Computed values

- intermetallic CoCuSn<sub>2</sub> (P-3m1): PET-OMat-S (machine-learned potential) shear modulus (VRH average) 35.19 GPa, E<sub>Hill</sub> 94.05 GPa, single-crystal elastic constant C11 135.0 GPa, single-crystal elastic constant C12 89.17 GPa, single-crystal elastic constant C13 64.54 GPa, single-crystal elastic constant C33 155.6 GPa
- HfZr<sub>2</sub>Se<sub>3</sub>Te<sub>3</sub> (Cm): HSE06+D3(BJ) calculated electronic band gap 0.00 eV
- yttrium indium nitride Y<sub>3</sub>InN (Pm-3m): r2SCAN+rVV10 calculated electronic band gap 0.00 eV
- intermetallic Ag<sub>6</sub>Cu (R-3): r2SCAN meta-GGA V/N 16.5 Å3/atom
- intermetallic Sc<sub>3</sub>HfAl<sub>8</sub> (Cm), Vac<sub>Sc</sub><sup>0</sup> (next to 12 Al, 1 Hf and 3 Sc), 36-atom cell: GGA-PBEsol density of electronic states g(E) within roughly 0.4 eV on either side of the Fermi level 0.513 states/eV per atom
- B2 RuAl (Pm-3m), As<sub>Ru</sub>, 1 in 16: r2SCAN meta-GGA density of electronic states g(E) within roughly 0.4 eV on either side of the Fermi level 0.565 states/eV per atom
- Sr2Pd (I4/mmm), Au substituting for Pd, 1 in 9: r2SCAN meta-GGA cell length a 3.800 Å, length of lattice vector c 14.46 Å, mean dopant-site bond length (CN = 8) 3.262 Å, volume change per atom 0.408 %
- yttrium scandium phosphide Y<sub>5</sub>Sc<sub>3</sub>P<sub>8</sub> (R-3m): HSE06 hybrid DFT calculated electronic band gap 0.00 eV
- rubidium titanium selenide RbTiSe<sub>2</sub> (C2/c), (001) facet, 11.0 Å film: HSE06 hybrid DFT surface energy γ 0.57 J/m²
- intermetallic MnFe<sub>4</sub>Pt<sub>3</sub>Ni<sub>4</sub> (Pmmm), Vac<sub>Fe</sub><sup>0</sup> (site 1 of 3), 48-atom cell: r2SCAN meta-GGA density of electronic states g(E) within roughly 0.4 eV on either side of the Fermi level 0.572 states/eV per atom, DOS spin polarization near E<sub>F</sub> -50.55 %, net magnetic moment of the simulation cell (spin only) 79.43 Bohr magnetons, largest on-site spin moment 3.982 Bohr magnetons
- InAlPSb (P3m1), (11-20) facet, 8.5 Å film: HSE06 hybrid DFT ionization energy 5.34 eV
- RbTlIn2I3Cl (Pm): GGA-PBEsol V/N 39.9 Å3/atom
- barium copper selenide BaCuSe<sub>2</sub> (P4/nmm), (001) facet, 9.4 Å film: rev-vdW-DF2 (remark: doubtful: it includes the strain energy of another functional's geometry) surface energy γ 0.37 J/m²
- thorium titanium oxide ThTi<sub>2</sub>O<sub>6</sub> (C2/m): HSE06 hybrid DFT calculated electronic band gap 4.68 eV
- hafnium zirconium carbide HfZr<sub>4</sub>C<sub>5</sub> (C2/m), Vac<sub>Zr</sub><sup>0</sup> (site 2 of 2), 30-atom cell, from the pure elements: r2SCAN meta-GGA defect formation enthalpy ΔH<sub>f</sub> 9.82 eV
- VWGeSi<sub>3</sub> (Amm2): HSE06 hybrid DFT density of electronic states g(E) within roughly 0.4 eV on either side of the Fermi level 0.270 states/eV per atom
- cesium magnesium tin silicide Cs<sub>4</sub>Mg<sub>2</sub>SnSi (Amm2): PET-OMat-S (machine-learned potential) B<sub>0</sub> 11 GPa
- CoCu6 (R-3m), Ag substituting for Cu (site 1 of 3), 16.7% Ag: optB88-vdW density of electronic states g(E) within roughly 0.4 eV on either side of the Fermi level 0.512 states/eV per atom, DOS spin polarization near E<sub>F</sub> -39.53 %, net magnetic moment of the simulation cell (spin only) 1.504 Bohr magnetons, largest on-site spin moment 1.522 Bohr magnetons
- magnesium tungsten oxide Mg<sub>3</sub>WO<sub>6</sub> (R-3), Ta<sub>W</sub> (site 1 of 2), 1 in 4: r2SCAN meta-GGA net magnetic moment of the simulation cell (spin only) 1 Bohr magnetons, largest on-site spin moment 0.071 Bohr magnetons
- intermetallic Y<sub>5</sub>Pd<sub>4</sub>Ga (P4/mmm), Vac<sub>Ga</sub><sup>0</sup>, 40-atom cell: r2SCAN meta-GGA mean radial displacement of the defect's first coordination shell (positive outward) -0.047 Å, max. displacement of host atoms 0.202 Å
- Sb<sub>2</sub>AsS<sub>2</sub>, freestanding sheet: r2SCAN meta-GGA EA 3.42 eV
- Sc4Pt3Ga (R-3m): rev-vdW-DF2 density of electronic states g(E) within roughly 0.4 eV on either side of the Fermi level 0.655 states/eV per atom
- rubidium sodium chromium chloride Rb<sub>2</sub>NaCrCl<sub>6</sub> (Fm-3m), Ti<sub>Cr</sub>, 1 in 4: GGA-PBEsol ΔE<sub>sub</sub> -1.94 eV
- intermetallic ScPdNiGa (F-43m): r2SCAN+SOC density of electronic states g(E) within roughly 0.4 eV on either side of the Fermi level 0.565 states/eV per atom